DFT results

Tl2TiCl6 in Fm-3m
functional: r²SCAN+rVV10
rms vibrational amplitude of thallium along a single axis at T = 0 K: 0.053 Å
rms vibrational amplitude of titanium along a single axis at T = 0 K: 0.050 Å
rms vibrational amplitude of chlorine along a single axis at T = 0 K: 0.066 Å

Ca6 F1 N1 Sn2 in No. 225
functional: DFT (r2SCAN)
rms vibrational amplitude of calcium along a single axis at T = 0 K: 0.054 Å
rms vibrational amplitude of tin along a single axis at T = 0 K: 0.040 Å
rms vibrational amplitude of nitrogen along a single axis at T = 0 K: 0.057 Å
rms vibrational amplitude of fluorine along a single axis at T = 0 K: 0.068 Å

ordered W₀.₇₅Mo₀.₂₅ in No. 123
functional: DFT (r2SCAN)
rms vibrational amplitude of tungsten along a single axis at T = 0 K: 0.025 Å
rms vibrational amplitude of molybdenum along a single axis at T = 0 K: 0.029 Å

Co2TiSi in Fm-3m
functional: DFT (r2SCAN)
rms vibrational amplitude of cobalt along a single axis at T = 0 K: 0.038 Å
rms vibrational amplitude of titanium along a single axis at T = 0 K: 0.037 Å
rms vibrational amplitude of silicon along a single axis at T = 0 K: 0.045 Å

Sc1 Se3 Si1 in No. 148
functional: r²SCAN+rVV10
rms vibrational amplitude of scandium along a single axis at T = 0 K: 0.049 Å
rms vibrational amplitude of silicon along a single axis at T = 0 K: 0.049 Å
rms vibrational amplitude of selenium along a single axis at T = 0 K: 0.043 Å

C3 Ga2 Zr5 in No. 166
functional: DFT (r2SCAN)
rms vibrational amplitude of zirconium along a single axis at T = 0 K: 0.032 Å
rms vibrational amplitude of gallium along a single axis at T = 0 K: 0.053 Å
rms vibrational amplitude of carbon along a single axis at T = 0 K: 0.053 Å

Ba1 Mg5 Sb4 in No. 164
functional: r²SCAN+rVV10
rms vibrational amplitude of barium along a single axis at T = 0 K: 0.040 Å
rms vibrational amplitude of magnesium along a single axis at T = 0 K: 0.065 Å
rms vibrational amplitude of antimony along a single axis at T = 0 K: 0.041 Å

Rb2BaPt2(CN)8 in P4/mmm
functional: DFT (r2SCAN)
rms vibrational amplitude of rubidium along a single axis at T = 0 K: 0.061 Å
rms vibrational amplitude of barium along a single axis at T = 0 K: 0.042 Å
rms vibrational amplitude of platinum along a single axis at T = 0 K: 0.040 Å
rms vibrational amplitude of carbon along a single axis at T = 0 K: 0.068 Å
rms vibrational amplitude of nitrogen along a single axis at T = 0 K: 0.085 Å

Bi2 Fe1 Hf2 Ni1 in No. 122
functional: DFT (r2SCAN)
rms vibrational amplitude of hafnium along a single axis at T = 0 K: 0.030 Å
rms vibrational amplitude of iron along a single axis at T = 0 K: 0.038 Å
rms vibrational amplitude of nickel along a single axis at T = 0 K: 0.040 Å
rms vibrational amplitude of bismuth along a single axis at T = 0 K: 0.028 Å

Cl2 O3 Si1 Sr2 in No. 87
functional: DFT (r2SCAN)
rms vibrational amplitude of strontium along a single axis at T = 0 K: 0.043 Å
rms vibrational amplitude of silicon along a single axis at T = 0 K: 0.041 Å
rms vibrational amplitude of oxygen along a single axis at T = 0 K: 0.058 Å
rms vibrational amplitude of chlorine along a single axis at T = 0 K: 0.065 Å

Cu3 O8 P2 in No. 2
functional: DFT (r2SCAN)
rms vibrational amplitude of copper along a single axis at T = 0 K: 0.044 Å
rms vibrational amplitude of phosphorus along a single axis at T = 0 K: 0.040 Å
rms vibrational amplitude of oxygen along a single axis at T = 0 K: 0.056 Å

ordered GaSb₀.₅P₀.₅ in No. 115
functional: r²SCAN+rVV10
rms vibrational amplitude of gallium along a single axis at T = 0 K: 0.044 Å
rms vibrational amplitude of antimony along a single axis at T = 0 K: 0.037 Å
rms vibrational amplitude of phosphorus along a single axis at T = 0 K: 0.049 Å

Cd1 O1 in No. 160
functional: DFT (r2SCAN)
rms vibrational amplitude of cadmium along a single axis at T = 0 K: 0.044 Å
rms vibrational amplitude of oxygen along a single axis at T = 0 K: 0.060 Å

C6 Cd2 N6 Os1 in No. 162
functional: DFT (r2SCAN)
rms vibrational amplitude of cadmium along a single axis at T = 0 K: 0.042 Å
rms vibrational amplitude of osmium along a single axis at T = 0 K: 0.032 Å
rms vibrational amplitude of carbon along a single axis at T = 0 K: 0.061 Å
rms vibrational amplitude of nitrogen along a single axis at T = 0 K: 0.071 Å

ordered ZnTe₀.₅Se₀.₅ in No. 115
functional: r²SCAN+rVV10
rms vibrational amplitude of zinc along a single axis at T = 0 K: 0.049 Å
rms vibrational amplitude of tellurium along a single axis at T = 0 K: 0.039 Å
rms vibrational amplitude of selenium along a single axis at T = 0 K: 0.043 Å

In2 Pd8 Se1 in No. 123
functional: DFT (r2SCAN)
rms vibrational amplitude of palladium along a single axis at T = 0 K: 0.038 Å
rms vibrational amplitude of indium along a single axis at T = 0 K: 0.037 Å
rms vibrational amplitude of selenium along a single axis at T = 0 K: 0.039 Å

Ba2AuSb in Fm-3m
functional: r²SCAN+rVV10
rms vibrational amplitude of barium along a single axis at T = 0 K: 0.043 Å
rms vibrational amplitude of gold along a single axis at T = 0 K: 0.050 Å
rms vibrational amplitude of antimony along a single axis at T = 0 K: 0.042 Å

Au1 La1 Sb1 in No. 194
functional: r²SCAN+rVV10
rms vibrational amplitude of lanthanum along a single axis at T = 0 K: 0.036 Å
rms vibrational amplitude of gold along a single axis at T = 0 K: 0.038 Å
rms vibrational amplitude of antimony along a single axis at T = 0 K: 0.037 Å

NiTi4S8 in C2/m
functional: DFT (r2SCAN)
rms vibrational amplitude of nickel along a single axis at T = 0 K: 0.048 Å
rms vibrational amplitude of titanium along a single axis at T = 0 K: 0.047 Å
rms vibrational amplitude of sulfur along a single axis at T = 0 K: 0.048 Å

H1 N1 Sr2 in No. 166
functional: DFT (r2SCAN)
rms vibrational amplitude of strontium along a single axis at T = 0 K: 0.042 Å
rms vibrational amplitude of nitrogen along a single axis at T = 0 K: 0.064 Å
rms vibrational amplitude of hydrogen along a single axis at T = 0 K: 0.168 Å

SnS in P212121
functional: r²SCAN+rVV10
rms vibrational amplitude of tin along a single axis at T = 0 K: 0.046 Å
rms vibrational amplitude of sulfur along a single axis at T = 0 K: 0.057 Å

Ca2AsI in R-3m
functional: r²SCAN+rVV10
rms vibrational amplitude of calcium along a single axis at T = 0 K: 0.054 Å
rms vibrational amplitude of arsenic along a single axis at T = 0 K: 0.044 Å
rms vibrational amplitude of iodine along a single axis at T = 0 K: 0.046 Å

Lu1 Rb1 Se2 in No. 166
functional: r²SCAN+rVV10
rms vibrational amplitude of rubidium along a single axis at T = 0 K: 0.050 Å
rms vibrational amplitude of lutetium along a single axis at T = 0 K: 0.035 Å
rms vibrational amplitude of selenium along a single axis at T = 0 K: 0.042 Å

Ir2 S4 Zn1 in No. 227
functional: DFT (r2SCAN)
rms vibrational amplitude of zinc along a single axis at T = 0 K: 0.045 Å
rms vibrational amplitude of iridium along a single axis at T = 0 K: 0.026 Å
rms vibrational amplitude of sulfur along a single axis at T = 0 K: 0.043 Å